Simulation summary

With HSE06, we obtain for orthorhombic Li2CuSb (#63) (remark: without scattering by electrons; metallic, and in good metals electrons carry most of the heat; the lattice part leaves out scattering by electrons, so may be too high) a lattice thermal conductivity along a at 300 K by the Boltzmann equation in HSE06 of 1.95 W/(m K), a lattice thermal conductivity along b at 300 K by the Boltzmann equation in HSE06 of 1.89 W/(m K), a lattice thermal conductivity along c at 300 K by the Boltzmann equation in HSE06 of 4.34 W/(m K), a mean lattice thermal conductivity with one isotope of each element at 300 K by the Boltzmann equation in HSE06 of 2.75 W/(m K) and a lattice thermal conductivity in its best direction at 300 K by the Boltzmann equation in HSE06 of 4.34 W/(m K).
With HSE06, we obtain for triclinic HfZr3O8 (#1) a lattice thermal conductivity along a at 300 K by the Boltzmann equation in HSE06 of 7.79 W/(m K), a lattice thermal conductivity along b at 300 K by the Boltzmann equation in HSE06 of 8.83 W/(m K), a lattice thermal conductivity along c at 300 K by the Boltzmann equation in HSE06 of 7.59 W/(m K), a free path beyond which half of the heat is carried at 300 K by the Boltzmann equation in HSE06 of 42.3 nm, a mean lattice thermal conductivity with one isotope of each element at 300 K by the Boltzmann equation in HSE06 of 8.12 W/(m K) and a share of the heat-carrying phonons' scattering that is by four-phonon collisions at 300 K by the Boltzmann equation in HSE06 of 2.0 %.
Calculations on ZnAlON (Pca21) with HSE06 yield a lattice thermal conductivity along a at 300 K by the Boltzmann equation in HSE06 of 28.78 W/(m K), a lattice thermal conductivity along b at 300 K by the Boltzmann equation in HSE06 of 24.74 W/(m K), a lattice thermal conductivity along c at 300 K by the Boltzmann equation in HSE06 of 32.31 W/(m K), a free path beyond which half of the heat is carried at 300 K by the Boltzmann equation in HSE06 of 307.1 nm, a mean lattice thermal conductivity with one isotope of each element at 300 K by the Boltzmann equation in HSE06 of 29.77 W/(m K) and a share of the heat-carrying phonons' scattering that is by four-phonon collisions at 300 K by the Boltzmann equation in HSE06 of 4.6 %.
Calculations on rhombohedral ScCr(BO3)2 (#148) with HSE06 (remark: without scattering by spins) yield a lattice thermal conductivity along a at 300 K by the Boltzmann equation in HSE06 of 26.90 W/(m K), a lattice thermal conductivity along b at 300 K by the Boltzmann equation in HSE06 of 26.90 W/(m K), a lattice thermal conductivity along c at 300 K by the Boltzmann equation in HSE06 of 21.23 W/(m K), a mean lattice thermal conductivity with one isotope of each element at 300 K by the Boltzmann equation in HSE06 of 25.27 W/(m K) and a lattice thermal conductivity in its best direction at 300 K by the Boltzmann equation in HSE06 of 26.90 W/(m K).
Calculations on GdCuO2 (I41/amd) with HSE06 (remark: without scattering by spins) yield a lattice thermal conductivity along a at 300 K by the Boltzmann equation in HSE06 of 7.91 W/(m K), a lattice thermal conductivity along b at 300 K by the Boltzmann equation in HSE06 of 7.91 W/(m K), a lattice thermal conductivity along c at 300 K by the Boltzmann equation in HSE06 of 4.52 W/(m K), a mean lattice thermal conductivity with one isotope of each element at 300 K by the Boltzmann equation in HSE06 of 6.84 W/(m K) and a lattice thermal conductivity in its best direction at 300 K by the Boltzmann equation in HSE06 of 7.91 W/(m K).
With HSE06, we obtain for monoclinic Sr2Hf3O8 (#12) a lattice thermal conductivity along a at 300 K by the Boltzmann equation in HSE06 of 5.32 W/(m K), a lattice thermal conductivity along b at 300 K by the Boltzmann equation in HSE06 of 7.27 W/(m K), a lattice thermal conductivity along c at 300 K by the Boltzmann equation in HSE06 of 8.44 W/(m K), a free path beyond which half of the heat is carried at 300 K by the Boltzmann equation in HSE06 of 69.9 nm, a mean lattice thermal conductivity with one isotope of each element at 300 K by the Boltzmann equation in HSE06 of 6.94 W/(m K) and a share of the heat-carrying phonons' scattering that is by four-phonon collisions at 300 K by the Boltzmann equation in HSE06 of 3.7 %.
With HSE06, we obtain for rhombohedral Li7NbO6 (#146) a lattice thermal conductivity along a at 300 K by the Boltzmann equation in HSE06 of 3.05 W/(m K), a lattice thermal conductivity along b at 300 K by the Boltzmann equation in HSE06 of 3.05 W/(m K), a lattice thermal conductivity along c at 300 K by the Boltzmann equation in HSE06 of 4.22 W/(m K), a free path beyond which half of the heat is carried at 300 K by the Boltzmann equation in HSE06 of 16.9 nm, a mean lattice thermal conductivity with one isotope of each element at 300 K by the Boltzmann equation in HSE06 of 3.45 W/(m K) and a share of the heat-carrying phonons' scattering that is by four-phonon collisions in HSE06 at 300 K of 9 %.
With HSE06, we obtain for orthorhombic BaTi4O9 (#59) a lattice thermal conductivity along a at 300 K by the Boltzmann equation in HSE06 of 3.31 W/(m K), a lattice thermal conductivity along b at 300 K by the Boltzmann equation in HSE06 of 1.57 W/(m K), a lattice thermal conductivity along c at 300 K by the Boltzmann equation in HSE06 of 1.92 W/(m K), a free path beyond which half of the heat is carried at 300 K by the Boltzmann equation in HSE06 of 1.8 nm, a mean lattice thermal conductivity with one isotope of each element at 300 K by the Boltzmann equation in HSE06 of 2.28 W/(m K) and a share of the heat-carrying phonons' scattering that is by four-phonon collisions at 300 K by the Boltzmann equation in HSE06 of 12.1 %. Experiment gives it a thermal conductivity of 0.02 W/(cm K) (ceramic, 298 K).
With HSE06, we obtain for hexagonal BaLa4Si3O13 (#174) a lattice thermal conductivity along a at 300 K by the Boltzmann equation in HSE06 of 1.84 W/(m K), a lattice thermal conductivity along b at 300 K by the Boltzmann equation in HSE06 of 1.84 W/(m K), a lattice thermal conductivity along c at 300 K by the Boltzmann equation in HSE06 of 1.56 W/(m K), a free path beyond which half of the heat is carried at 300 K by the Boltzmann equation in HSE06 of 35.9 nm, a mean lattice thermal conductivity with one isotope of each element at 300 K by the Boltzmann equation in HSE06 of 1.75 W/(m K) and a share of the heat-carrying phonons' scattering that is by four-phonon collisions at 300 K by the Boltzmann equation in HSE06 of 14.5 %.
With HSE06, we obtain for orthorhombic BeGa2O4 (#62) a lattice thermal conductivity along a at 300 K by the Boltzmann equation in HSE06 of 6.79 W/(m K), a lattice thermal conductivity along b at 300 K by the Boltzmann equation in HSE06 of 10.46 W/(m K), a lattice thermal conductivity along c at 300 K by the Boltzmann equation in HSE06 of 13.41 W/(m K), a free path beyond which half of the heat is carried at 300 K by the Boltzmann equation in HSE06 of 50.7 nm, a mean lattice thermal conductivity with one isotope of each element at 300 K by the Boltzmann equation in HSE06 of 10.34 W/(m K) and a share of the heat-carrying phonons' scattering that is by four-phonon collisions at 300 K by the Boltzmann equation in HSE06 of 5.0 %.
Calculations on orthorhombic GeSi3 (#33) with HSE06 yield a lattice thermal conductivity along a at 300 K by the Boltzmann equation in HSE06 of 65.62 W/(m K), a lattice thermal conductivity along b at 300 K by the Boltzmann equation in HSE06 of 68.55 W/(m K), a lattice thermal conductivity along c at 300 K by the Boltzmann equation in HSE06 of 65.48 W/(m K), a free path beyond which half of the heat is carried at 300 K by the Boltzmann equation in HSE06 of 1773.0 nm, a mean lattice thermal conductivity with one isotope of each element at 300 K by the Boltzmann equation in HSE06 of 71.58 W/(m K) and a share of the heat-carrying phonons' scattering that is by four-phonon collisions at 300 K by the Boltzmann equation in HSE06 of 5.0 %. In experiments on Si0.75Ge0.25 (alloy, amorphous), the thermal conductivity is 0.76 W/(m K) (298 K, sputtered film, out-of-plane).
With HSE06, we obtain for BaPbAl4O8 (P21) a lattice thermal conductivity along a at 300 K by the Boltzmann equation in HSE06 of 1.92 W/(m K), a lattice thermal conductivity along b at 300 K by the Boltzmann equation in HSE06 of 1.50 W/(m K), a lattice thermal conductivity along c at 300 K by the Boltzmann equation in HSE06 of 1.59 W/(m K), a free path beyond which half of the heat is carried at 300 K by the Boltzmann equation in HSE06 of 1.8 nm, a mean lattice thermal conductivity with one isotope of each element at 300 K by the Boltzmann equation in HSE06 of 1.67 W/(m K) and a share of the heat-carrying phonons' scattering that is by four-phonon collisions at 300 K by the Boltzmann equation in HSE06 of 15.4 %.
With HSE06, we obtain for monoclinic FeSn2SbO8 (#3) (remark: without scattering by spins) a lattice thermal conductivity along a at 300 K by the Boltzmann equation in HSE06 of 19.19 W/(m K), a lattice thermal conductivity along b at 300 K by the Boltzmann equation in HSE06 of 15.86 W/(m K), a lattice thermal conductivity along c at 300 K by the Boltzmann equation in HSE06 of 20.08 W/(m K), a mean lattice thermal conductivity with one isotope of each element at 300 K by the Boltzmann equation in HSE06 of 18.70 W/(m K) and a lattice thermal conductivity in its best direction at 300 K by the Boltzmann equation in HSE06 of 20.09 W/(m K).
With HSE06, we obtain for orthorhombic CaRuO4 (#60) (remark: without scattering by spins) a lattice thermal conductivity along a at 300 K by the Boltzmann equation in HSE06 of 2.63 W/(m K), a lattice thermal conductivity along b at 300 K by the Boltzmann equation in HSE06 of 1.92 W/(m K), a lattice thermal conductivity along c at 300 K by the Boltzmann equation in HSE06 of 3.59 W/(m K), a mean lattice thermal conductivity with one isotope of each element at 300 K by the Boltzmann equation in HSE06 of 2.73 W/(m K) and a lattice thermal conductivity in its best direction at 300 K by the Boltzmann equation in HSE06 of 3.59 W/(m K).
With HSE06, we obtain for cubic Au2S (#224) a lattice thermal conductivity along a at 300 K by the Boltzmann equation in HSE06 of 4.75 W/(m K), a lattice thermal conductivity along b at 300 K by the Boltzmann equation in HSE06 of 4.75 W/(m K), a lattice thermal conductivity along c at 300 K by the Boltzmann equation in HSE06 of 4.75 W/(m K), a free path beyond which half of the heat is carried at 300 K by the Boltzmann equation in HSE06 of 15.7 nm, a mean lattice thermal conductivity with one isotope of each element at 300 K by the Boltzmann equation in HSE06 of 4.75 W/(m K) and a share of the heat-carrying phonons' scattering that is by four-phonon collisions at 300 K by the Boltzmann equation in HSE06 of 31.0 %.
With HSE06, we obtain for ilmenite-type MgSnO3 (#148) a lattice thermal conductivity along a at 300 K by the Boltzmann equation in HSE06 of 13.26 W/(m K), a lattice thermal conductivity along b at 300 K by the Boltzmann equation in HSE06 of 13.26 W/(m K), a lattice thermal conductivity along c at 300 K by the Boltzmann equation in HSE06 of 12.06 W/(m K), a free path beyond which half of the heat is carried at 300 K by the Boltzmann equation in HSE06 of 85.9 nm, a mean lattice thermal conductivity with one isotope of each element at 300 K by the Boltzmann equation in HSE06 of 13.16 W/(m K) and a share of the heat-carrying phonons' scattering that is by four-phonon collisions at 300 K by the Boltzmann equation in HSE06 of 3.6 %. When MgSnO3 (phase not stated) is measured, the thermal conductivity is 0.0808 W/(cm K), or 8.08 W/(m K) (321.7 K, bulk density 5.18 g/cm3, water absorption 0.26%).